First-principles data

When CaPd$_6$Si$_4$ (#187) is calculated with r2SCAN, the width of the energy range where the principal components of Re ε differ in sign is 0.00 eV and the mean ε2 over 800–2500 nm (interband only, no Drude term) is 39.